Simulation summary

PET-OMat-S (machine-learned potential) gives Al$_4$Co$_2$RhRu in I4/mmm, No. 139 an incompressibility of 182 GPa.

hybrid DFT (HSE06) gives YLaCN$_2$O$_2$ in P3m1, No. 156 an enthalpy of formation of -2.3 eV per atom.

HSE12s predicts that Cu$_{15}$Ni in P$\bar{6}$m2, No. 187 has a V/N of 12 Å³ per atom.

DFT (PBEsol) gives Sc4C2SbAs in P-6m2 (+0.5% biaxial strain in the (11-20) plane) a V/N of 17 Å³ per atom.

LDA (VWN) predicts that InWSr$_2$O$_6$ in Fm$\bar{3}$m, No. 225 has a theoretical band-gap energy of 0.0 eV.

SCAN+rVV10 predicts that ReMoNb$_2$Se$_8$ in P3m1, No. 156 (-3% biaxial strain in the (0001) plane, other dimensions held) has a DOS within ~0.4 eV of E$_F$ of 0.539 states/eV per atom, an energy relative to the unstrained structure of 27.30 meV per atom and a mean in-plane normal stress in the tension-positive convention of -6.447 GPa.

vdW-DF3-opt2 gives Ba$_4$TeSI$_2$ in P$\bar{1}$, No. 2 (remark: doubtful: it includes the strain energy of another functional's geometry) a total energy with respect to the P2/m-ordered phase of 19.56 meV per atom.

DFT (PBEsol) predicts that double perovskite ReNiSr$_2$O$_6$ has a DOS within ~0.2 eV of E$_F$ of 0.510 states/eV per atom and a spin polarisation in the vicinity of the Fermi level of -62.74 %.

DFT (PBEsol) predicts that V4Pd in Fmmm (at 8 GPa) has a DOS within ~0.2 eV of E$_F$ of 1.171 states/eV per atom.

PET-OMat-S (machine-learned potential) predicts that SnNi$_2$La$_2$SiC$_2$ in P4mm, No. 99 has an incompressibility of 103 GPa.

DFT (r2SCAN) predicts that Zn$_2$MgCa$_3$N$_2$P$_2$ in Pm, No. 6 has an enthalpy of formation of -0.9 eV per atom.

SG4 gives U$_4$B$_3$C$_5$ in Pmm2, No. 25 (+1.2% uniaxial strain along [100]) a DOS within ~0.4 eV of E$_F$ of 1.173 states/eV per atom.